First-principles data

compound, space group, system, theory, remark, result
LiTi2(PO4)3, "R-3c, no. 167", holes, HSE06 + SOC, -, S at carrier concentration 1e+18 cm⁻³ and T = 900 K 730 uV/K; S at carrier concentration 1e+19 cm⁻³ and T = 900 K 532 uV/K; S at carrier concentration 1e+20 cm⁻³ and T = 900 K 334 uV/K; S at carrier concentration 1e+21 cm⁻³ and T = 900 K 143 uV/K
ZrCoBi, "F-43m, no. 216", -, r2SCAN + SOC, "The undoped crystal's own electrons and holes change the coefficient by 10 μV/K or more up to 10¹⁹ per cm³ at 900 K, and the second set's often at heavier doping and lower temperature too. Those values hang on the gap, and on giving electrons and holes the same relaxation time. HSE06 gives these bands a gap of 1.24 eV", S_undoped(600 K) with DOS scattering -208 uV/K; S_undoped(900 K) with DOS scattering -306 uV/K
Ca4As2S, "I-42d, no. 122", -, r2SCAN meta-GGA, -, √⟨u²⟩ per Cartesian component for Ca at 298 K 0.105 Å; √⟨u²⟩ per Cartesian component for As at 298 K 0.093 Å; √⟨u²⟩ per Cartesian component for S at 298 K 0.117 Å
FePtSbO6, "P-31c, no. 163", -, HSE06 hybrid DFT, -, high-frequency dielectric constant 5.74; optical index n 2.40; Δn 0.215; below-bandgap Fresnel reflectance 0.169; high-frequency polarizability α_∞ 14.5 Å³ per formula unit
ErAgSi, "P-62m, no. 189", -, HSE06 hybrid DFT, -, intrinsic σ/τ at 300 K 41 ×10¹⁸ per Ω m s; intrinsic σ/τ at 600 K 44 ×10¹⁸ per Ω m s; intrinsic σ/τ at 900 K 49 ×10¹⁸ per Ω m s
K2Zn(NH2)4, "P-1, no. 2", electron transport, r2SCAN + SOC, -, S at carrier concentration 1e+18 cm⁻³ and T = 900 K -534 uV/K; S at carrier concentration 1e+19 cm⁻³ and T = 900 K -338 uV/K; S at carrier concentration 1e+20 cm⁻³ and T = 900 K -156 uV/K
N-Nb2O5, C2/m, electrons, HSE06 + SOC, -, S at carrier concentration 1e+18 cm⁻³ and T = 600 K -540 uV/K; S at carrier concentration 1e+19 cm⁻³ and T = 600 K -343 uV/K; S at carrier concentration 1e+20 cm⁻³ and T = 600 K -155 uV/K; S at carrier concentration 1e+21 cm⁻³ and T = 600 K -28 uV/K
Sr4SbAsO, "I4mm, no. 107", at T = 300 K, r2SCAN+rVV10, -, cubic force at classical thermal amplitudes (% of harmonic) 17; 100 × τ_4ph⁻¹/τ_total⁻¹ for heat-carrying modes 12; percent of lattice heat conduction due to interband phonon tunneling 6
La3Te2S, P-3m1, -, r2SCAN meta-GGA, -, Drude plasma frequency in the a direction 3.5 eV; plasma energy along the c axis 4.0 eV
Ag2IrF6, "C2/m, no. 12", -, r2SCAN meta-GGA, -, distance to the convex hull 0.0 meV atom⁻¹; energy of cohesion 3.51 eV per atom; density ρ 6.53 g/cm³; SOC-corrected formation energy -1.516 eV per atom
Al2SbP, "P-4m2, no. 115", electron transport, HSE06 + SOC, -, S at carrier concentration 1e+18 cm⁻³ and T = 300 K -383 uV/K; S at carrier concentration 1e+19 cm⁻³ and T = 300 K -195 uV/K; S at carrier concentration 1e+20 cm⁻³ and T = 300 K -63 uV/K
CaPdTeO6, "P-31c, no. 163", at T = 300 K, r2SCAN meta-GGA, -, "κ_L along a 17 W/(m·K); κ_L,b 17 W/(m·K); κ_ph ∥ c 5.1 W/(m·K)"